Calculations on bilayer manganite Sr$_{2}$NdMn$_{2}$O$_{7}$ with PBE+U yield a ΔH$_{f}$ of -2.81 eV per atom.

Calculations on monoclinic RuCo in Pm with SevenNet-l3i5 (machine-learned potential) yield a ΔH$_{f}$ of 0.19 eV per atom.

Calculations on zinc-blende tin carbide in F$\bar{4}$3m with rev-vdW-DF2 yield a ΔH$_{f}$ of 0.75 eV per atom.

Calculations on tetragonal Pt$_{2}$NCl in P4$_{2}$ with SevenNet-l3i5 (machine-learned potential) yield a ΔH$_{f}$ of 0.37 eV per atom.

With DFT (r2SCAN), we obtain for hexagonal ordered Zr$_{0.5}$Ti$_{0.5}$Ge in P$\bar{6}$m2 (remark: doubtful: it includes the strain energy of another functional's geometry) a ΔH$_{f}$ of -0.69 eV per atom.

With MACE-MPA-0 (machine-learned potential), we obtain for LaNbC2 in P4/mmm a ΔH$_{f}$ of 0.18 eV per atom.

Calculations on monoclinic Mg$_{4}$HfZrO$_{8}$ in C2/m with DFT (r2SCAN) yield a ΔH$_{f}$ of -3.24 eV per atom.

With rev-vdW-DF2, we obtain for trigonal GePbCSn in P3m1 a ΔH$_{f}$ of 0.74 eV per atom.

Calculations on hexagonal nickel selenide with PW91 (remark: doubtful: it includes the strain energy of another functional's geometry) yield a ΔH$_{f}$ of -0.23 eV per atom. As measured, NiSe (phase not stated) has a formation enthalpy of -14.7 kcal/mol (precipitated).

With DFT-PBE, we obtain for SnGeSSe in Pmc21 (remark: doubtful: it includes the strain energy of another functional's geometry) a ΔH$_{f}$ of -0.35 eV per atom.

Calculations on orthorhombic CrTaTe4 in #65 with DFT-PBEsol yield a ΔH$_{f}$ of -0.08 eV per atom.

With DFT-PBEsol, we obtain for orthorhombic lead scandium antimonate in Amm2 a ΔH$_{f}$ of -1.85 eV per atom.

Calculations on rhombohedral GST124 in R3m with SevenNet-0 (machine-learned potential) (remark: doubtful: it includes the strain energy of another functional's geometry) yield a ΔH$_{f}$ of -0.14 eV per atom. When GeSb2Te4 (layered tetradymite-like, R-3m) is measured, the formation enthalpy is -79.14 kJ/mol (298 K, silver-saturated, extrapolated from 455-505 K, EMF of galvanic cells).

With MACE-MPA-0 (machine-learned potential), we obtain for monoclinic SnPbGeSiO$_{8}$ in P2 a ΔH$_{f}$ of -1.71 eV per atom.

Calculations on trigonal GaAl$_{2}$As$_{2}$P in P3m1 with r2SCAN+D4 yield a ΔH$_{f}$ of -0.59 eV per atom.

With DFT (LDA), we obtain for VNbO4 in Cmmm (remark: doubtful: it includes the strain energy of another functional's geometry) a ΔH$_{f}$ of -2.83 eV per atom.

With DFT-PBEsol, we obtain for tetragonal manganese dioxide in I4$_{1}$/amd (remark: not the ground state) a ΔH$_{f}$ of -1.69 eV per atom. Experiment gives MnO2 (TiO2 type) a formation enthalpy of -520 kJ/mol.

Calculations on InGaAsSb in R3m with PET-MAD-S 1.6 (machine-learned potential) yield a ΔH$_{f}$ of -0.23 eV per atom.

With DFT (LDA), we obtain for InBAl2As4 in Pm a ΔH$_{f}$ of -0.14 eV per atom.

With DFT-PBEsol, we obtain for rhombohedral LaSc$_{2}$BiO$_{6}$ in R32 a ΔH$_{f}$ of -3.00 eV per atom.

With DFT (r2SCAN), we obtain for monoclinic ZrTa$_{2}$C$_{3}$ in C2/m a ΔH$_{f}$ of -0.88 eV per atom.

With SevenNet-0 (machine-learned potential), we obtain for trigonal AlNO$_{4}$ in P3$_{1}$21 a ΔH$_{f}$ of -1.02 eV per atom.

Calculations on monoclinic RuPdGeSi in P2$_{1}$ with WC (remark: doubtful: it includes the strain energy of another functional's geometry) yield a ΔH$_{f}$ of -0.48 eV per atom.

With DFT-PBEsol, we obtain for tetragonal Hf$_{3}$NbO$_{8}$ in P$\bar{4}$m2 a ΔH$_{f}$ of -3.30 eV per atom.